Computed values

When BF3 adsorbed on hydroxylated monoclinic HfO2(-111), with 2.3 terminal OH, 2.3 bridging OH and 2.3 H2O per nm² (coverage 0.76 per nm², intact) is calculated with r²SCAN+rVV10 (remark: a bond of the surface opens), the substrate deformation energy E_def,sub is 1.68 eV, the distortion energy of the adsorbate, E_dist,ads is 2.69 eV, the E_int between the deformed adsorbate and surface is -6.37 eV, the E_c^nl contribution to E_ads is -0.24 eV, the ΔZPE_ads is 0.03 eV and the maximum adsorbate vibrational wavenumber (harmonic approximation) is 1186 cm-1.
When Hf(NEtMe)4 adsorbed on amorphous SiO2 with 4.1 F per nm² (coverage 0.69 per nm², intact) is calculated with r²SCAN+rVV10 (remark: one small patch, and a learned potential made the glass; the surface is metastable, as it has a lower form), the substrate deformation energy E_def,sub is 2.84 eV, the distortion energy of the adsorbate, E_dist,ads is 1.20 eV, the E_int between the deformed adsorbate and surface is -5.41 eV and the E_c^nl contribution to E_ads is -0.78 eV.
We ran r²SCAN+rVV10 on adsorbed O2 on a fluorinated α-Al2O3 (0001) surface carrying 15.3 bridging F atoms per nm² (coverage 0.73 per nm², intact) and found that its substrate deformation energy E_def,sub is 0.00 eV, its distortion energy of the adsorbate, E_dist,ads is 0.00 eV, its E_int between the deformed adsorbate and surface is -0.11 eV, its E_c^nl contribution to E_ads is -0.08 eV, its ΔZPE_ads is 0.01 eV and its maximum adsorbate vibrational wavenumber (harmonic approximation) is 1625 cm-1.
We ran r²SCAN+rVV10 on GaMe3 adsorbed on a free monolayer of h-BN (coverage 0.74 per nm², intact) and found that its substrate deformation energy E_def,sub is 0.03 eV, its distortion energy of the adsorbate, E_dist,ads is 0.04 eV, its E_int between the deformed adsorbate and surface is -0.60 eV and its E_c^nl contribution to E_ads is -0.31 eV.
We ran r²SCAN+rVV10 on tricarbonyl(1,3-cyclohexadiene)ruthenium adsorbed on hydroxylated anatase TiO2(001), with 4.7 terminal OH per nm² (coverage 0.78 per nm², intact) (remark: the real surface's reconstruction is left out) and found that its substrate deformation energy E_def,sub is 0.02 eV, its distortion energy of the adsorbate, E_dist,ads is 0.02 eV, its E_int between the deformed adsorbate and surface is -0.81 eV and its E_c^nl contribution to E_ads is -0.48 eV.
When SiMe3Cl adsorbed on bare amorphous InGaZnO4 (coverage 0.86 per nm², intact) is calculated with r²SCAN+rVV10 (remark: one small patch, and a learned potential made the glass; at best metastable, as a reacted form is lower in r2SCAN+rVV10), the substrate deformation energy E_def,sub is 0.13 eV, the distortion energy of the adsorbate, E_dist,ads is 0.13 eV, the E_int between the deformed adsorbate and surface is -1.45 eV and the E_c^nl contribution to E_ads is -0.37 eV.
When HexSH adsorbed on bare monoclinic WO3(001) (coverage 0.92 per nm², intact) is calculated with r²SCAN+rVV10, the substrate deformation energy E_def,sub is 0.21 eV, the distortion energy of the adsorbate, E_dist,ads is 0.09 eV, the E_int between the deformed adsorbate and surface is -1.72 eV and the E_c^nl contribution to E_ads is -0.61 eV.
When SiH(NMe2)3 adsorbed on bare Si(100), with buckled dimers (p(2×2)) (coverage 0.85 per nm², intact) is calculated with r²SCAN+rVV10 (remark: at best metastable, as a reacted form is lower in r2SCAN+rVV10), the substrate deformation energy E_def,sub is 0.70 eV, the distortion energy of the adsorbate, E_dist,ads is 1.02 eV, the E_int between the deformed adsorbate and surface is -3.85 eV and the E_c^nl contribution to E_ads is -0.70 eV.
We ran r²SCAN+rVV10 on Hf(NEtMe)4 adsorbed on bare C54-TiSi2(001) (coverage 0.64 per nm², intact) (remark: the thin slab distorts; the surface is metastable, as it has a lower form) and found that its substrate deformation energy E_def,sub is 0.59 eV, its distortion energy of the adsorbate, E_dist,ads is 3.52 eV, its E_int between the deformed adsorbate and surface is -7.03 eV and its E_c^nl contribution to E_ads is -1.25 eV.
We ran r²SCAN+rVV10 on BuOH adsorbed on Mo(110), with half a layer of O in threefold hollows (2×1) (coverage 0.89 per nm², intact) and found that its substrate deformation energy E_def,sub is 0.10 eV, its distortion energy of the adsorbate, E_dist,ads is 0.08 eV, its E_int between the deformed adsorbate and surface is -1.44 eV and its E_c^nl contribution to E_ads is -0.47 eV.
We ran r²SCAN+rVV10 on SiH2I2(ads) on clean Cu(111) (coverage 1.14 per nm², intact) (remark: partly dissociated, with a bond stretched by over 18%; at best metastable, as a reacted form is lower in r2SCAN+rVV10) and found that its substrate deformation energy E_def,sub is 0.08 eV, its distortion energy of the adsorbate, E_dist,ads is 3.39 eV, its E_int between the deformed adsorbate and surface is -5.99 eV, its E_c^nl contribution to E_ads is -0.67 eV, its ΔZPE_ads is -0.03 eV and its maximum adsorbate vibrational wavenumber (harmonic approximation) is 2189 cm-1.
We ran r²SCAN+rVV10 on HF adsorbed on TiN(111), with a full layer of O in the places of the next N (coverage 1.08 per nm², intact) (remark: an idealized termination) and found that its substrate deformation energy E_def,sub is 0.02 eV, its distortion energy of the adsorbate, E_dist,ads is 0.01 eV, its E_int between the deformed adsorbate and surface is -0.25 eV, its E_c^nl contribution to E_ads is -0.06 eV, its ΔZPE_ads is 0.06 eV and its maximum adsorbate vibrational wavenumber (harmonic approximation) is 3779 cm-1.
We ran r²SCAN+rVV10 on HfCl4(ads) on clean W(110) (coverage 0.88 per nm², intact) and found that its substrate deformation energy E_def,sub is 0.28 eV, its distortion energy of the adsorbate, E_dist,ads is 2.91 eV, its E_int between the deformed adsorbate and surface is -6.28 eV, its E_c^nl contribution to E_ads is -0.75 eV, its ΔZPE_ads is 0.02 eV and its maximum adsorbate vibrational wavenumber (harmonic approximation) is 353 cm-1.
When SiH3(NiPr2) precursor or reactant on an unpassivated cubic TaN (100) surface, distorted (coverage 0.65 per nm², intact) is calculated with r²SCAN+rVV10 (remark: the thin slab distorts; the surface is metastable, as it has a lower form; at best metastable, as a reacted form is lower in r2SCAN+rVV10), the substrate deformation energy E_def,sub is 0.44 eV, the distortion energy of the adsorbate, E_dist,ads is 2.38 eV, the E_int between the deformed adsorbate and surface is -4.83 eV and the E_c^nl contribution to E_ads is -0.73 eV.
When F(ads) on bare GaAs(110), atomic adsorption (coverage 0.74 per nm²) is calculated with r²SCAN+rVV10, the substrate deformation energy E_def,sub is 0.96 eV, the E_int between the deformed adsorbate and surface is -4.74 eV, the E_c^nl contribution to E_ads is -0.05 eV, the ΔZPE_ads is 0.05 eV and the maximum adsorbate vibrational wavenumber (harmonic approximation) is 622 cm-1.
We ran r²SCAN+rVV10 on NH3 on β-Si3N4(0001) with 6.0 Cl and 6.0 NH per nm² (coverage 0.67 per nm², intact) and found that its substrate deformation energy E_def,sub is 0.01 eV, its distortion energy of the adsorbate, E_dist,ads is 0.00 eV, its E_int between the deformed adsorbate and surface is -0.20 eV, its E_c^nl contribution to E_ads is -0.09 eV, its ΔZPE_ads is 0.04 eV and its maximum adsorbate vibrational wavenumber (harmonic approximation) is 3578 cm-1.
We ran r²SCAN+rVV10 on GeH4 on pristine freestanding graphene (coverage 0.77 per nm², intact) and found that its substrate deformation energy E_def,sub is 0.00 eV, its distortion energy of the adsorbate, E_dist,ads is 0.00 eV, its E_int between the deformed adsorbate and surface is -0.21 eV, its E_c^nl contribution to E_ads is -0.13 eV, its ΔZPE_ads is 0.03 eV and its maximum adsorbate vibrational wavenumber (harmonic approximation) is 2167 cm-1.
When hydroxylated wurtzite ZnO(10-10) with 3.0 terminal OH, 3.0 bridging OH and 3.0 H2O per nm², with CF4 adsorbed (coverage 0.75 per nm², intact) is calculated with r²SCAN+rVV10, the substrate deformation energy E_def,sub is 0.00 eV, the distortion energy of the adsorbate, E_dist,ads is 0.00 eV, the E_int between the deformed adsorbate and surface is -0.31 eV, the E_c^nl contribution to E_ads is -0.19 eV, the ΔZPE_ads is 0.01 eV and the maximum adsorbate vibrational wavenumber (harmonic approximation) is 1242 cm-1.
We ran r²SCAN+rVV10 on TaF5 adsorbed on bare RuAl(110) (coverage 1.00 per nm², intact) and found that its substrate deformation energy E_def,sub is 0.20 eV, its distortion energy of the adsorbate, E_dist,ads is 2.35 eV, its E_int between the deformed adsorbate and surface is -4.29 eV, its E_c^nl contribution to E_ads is -0.45 eV, its ΔZPE_ads is 0.00 eV and its maximum adsorbate vibrational wavenumber (harmonic approximation) is 656 cm-1.
We ran r²SCAN+rVV10 on WCl6 on the hydroxylated (-111) facet of monoclinic-phase ZrO2 bearing 4.5 bridging OH nm⁻² (coverage 0.75 per nm², intact) (remark: at best metastable, as a reacted form is lower in r2SCAN+rVV10; a bond of the surface opens) and found that its substrate deformation energy E_def,sub is 4.73 eV, its distortion energy of the adsorbate, E_dist,ads is 4.33 eV, its E_int between the deformed adsorbate and surface is -10.61 eV and its E_c^nl contribution to E_ads is -0.64 eV.
When SF6 on hydroxyl-covered rutile SnO2 (110) with μ1-OH and bridging OH densities of 4.7 and 4.7 nm⁻², respectively (coverage 0.78 per nm², intact) is calculated with r²SCAN+rVV10, the substrate deformation energy E_def,sub is 0.00 eV, the distortion energy of the adsorbate, E_dist,ads is 0.00 eV, the E_int between the deformed adsorbate and surface is -0.31 eV and the E_c^nl contribution to E_ads is -0.23 eV.
We ran r²SCAN+rVV10 on SiPh(OMe)3 adsorbed on bare Cu2O(111) (coverage 0.81 per nm², intact) (remark: the surface is metastable, as it has a lower form) and found that its substrate deformation energy E_def,sub is 1.67 eV, its distortion energy of the adsorbate, E_dist,ads is 2.24 eV, its E_int between the deformed adsorbate and surface is -6.38 eV and its E_c^nl contribution to E_ads is -0.94 eV.
When MoCl5 adsorbed on 4H-SiC(0001), with one OH on each top Si atom (coverage 1.02 per nm², intact) is calculated with r²SCAN+rVV10 (remark: the gap nearly closes, so it's sensitive to the cell and method; an idealized termination), the substrate deformation energy E_def,sub is 0.01 eV, the distortion energy of the adsorbate, E_dist,ads is 0.05 eV, the E_int between the deformed adsorbate and surface is -0.56 eV, the E_c^nl contribution to E_ads is -0.40 eV, the ΔZPE_ads is 0.02 eV and the maximum adsorbate vibrational wavenumber (harmonic approximation) is 467 cm-1.
When C2H6 on an unpassivated Ge(100) wafer surface, p(2×2) with buckled dimers (coverage 0.78 per nm², intact) is calculated with r²SCAN+rVV10, the substrate deformation energy E_def,sub is 0.00 eV, the distortion energy of the adsorbate, E_dist,ads is 0.00 eV, the E_int between the deformed adsorbate and surface is -0.28 eV and the E_c^nl contribution to E_ads is -0.17 eV.
We ran r²SCAN+rVV10 on tBuNH2 adsorbed on Ir(111), with a quarter layer of O in fcc hollows (2×2) (coverage 0.98 per nm², intact) and found that its substrate deformation energy E_def,sub is 0.16 eV, its distortion energy of the adsorbate, E_dist,ads is 0.12 eV, its E_int between the deformed adsorbate and surface is -2.18 eV and its E_c^nl contribution to E_ads is -0.54 eV.